Calculated properties

According to DFT-PBEsol, rhombohedral WCu (space group No. 166) ((0001)-plane biaxial strain: -0.75%) has a unit cell dimension a of 2.658 Å, a cell length c of 13.52 Å, a crystal density of 14.91 g/cc, a mean nearest-neighbor separation of 2.658 Å, a distance from copper to the closest atom in its first coordination shell of 2.658 Å and a longest Cu bond length in the first coordination shell of 2.726 Å. In experiments on unstrained MgGeN2 (Pna21), the density is 4.41 g/cm³ (X-ray density, X-ray powder diffraction). According to DFT-PBEsol, MgGeN2 (space group P3m1) (+1% biaxial strain in the (0001) plane) has a unit cell dimension a of 3.241 Å, a cell length c of 5.343 Å, a crystal density of 4.268 g/cc, a mean nearest-neighbor separation of 1.883 Å, a longest N bond length in the first coordination shell of 2.149 Å and a strain along the (0001) plane normal of -0.489 %. At the DFT-PBE level, trigonal ordered CuIn0.5Al0.5O2 (space group No. 164) (under an applied pressure of 3 GPa) shows a unit cell dimension a of 3.079 Å, a cell length c of 11.64 Å, a crystal density of 5.781 g/cc, a mean nearest-neighbor separation of 1.910 Å, a distance from oxygen to the closest atom in its first coordination shell of 1.854 Å and a longest O bond length in the first coordination shell of 1.996 Å. According to DFT-PBEsol, FePtPdNi (space group R3m) (+2% biaxial strain in the (10-10) plane) has a unit cell dimension a of 2.650 Å, a cell length c of 25.98 Å, a crystal density of 12.89 g/cc, a mean nearest-neighbor separation of 2.552 Å, a distance from platinum to the closest atom in its first coordination shell of 2.650 Å and a longest Pt bond length in the first coordination shell of 2.881 Å. In the lab, CuSe (klockmannite (α), P63/mmc) shows a density of 5.99 g/cm³. At the DFT-PBEsol level, CuSe (space group Cmcm) shows a unit cell dimension a of 3.863 Å, a b lattice parameter of 7.007 Å, a cell length c of 16.82 Å, a crystal density of 6.236 g/cc, a mean nearest-neighbor separation of 2.339 Å and a distance from selenium to the closest atom in its first coordination shell of 2.270 Å. At the DFT-PBEsol level, Ni3O4 spinel shows a unit cell dimension a of 8.009 Å, a crystal density of 6.208 g/cc and a mean nearest-neighbor separation of 1.890 Å. According to DFT-PBE, monoclinic CoPdSi2 (space group No. 4) ((001)-plane biaxial strain: -1.6%) has a unit cell dimension a of 4.566 Å, a b lattice parameter of 4.589 Å, a cell length c of 4.764 Å, a crystal density of 7.374 g/cc, a mean nearest-neighbor separation of 2.389 Å and a distance from cobalt to the closest atom in its first coordination shell of 2.354 Å. According to rVV10, hexagonal MoReTe4 (space group No. 187) (under an applied pressure of 2 GPa) has a unit cell dimension a of 3.615 Å, a cell length c of 13.57 Å, a crystal density of 8.573 g/cc, a mean nearest-neighbor separation of 2.741 Å, a distance from molybdenum to the closest atom in its first coordination shell of 2.762 Å and a longest Mo bond length in the first coordination shell of 2.762 Å.